Calculated properties

InSb:Be (F-43m, N_Be = 2.3×10²⁰ cm⁻³, 1.56% of In sites), neutral dopant repeated periodically, cell clamped at the dopant-free r2SCAN+rVV10 lattice, SO coupling ignored by LAK on r2SCAN geometries (remark: the same calculation in HSE06 missed its lab check) => theoretical energy gap change of the dopant-free host with an equal number of holes in a homogeneous neutralizing background -0.001 eV, blue shift of the absorption edge of the undoped host at the same hole concentration in jellium 0.268 eV, hole optical effective mass (undoped host, same hole concentration, jellium background) 0.371 m_0, unscreened intraband plasma energy ħω_p of the undoped host cell charged with an equal number of holes in jellium 0.915 eV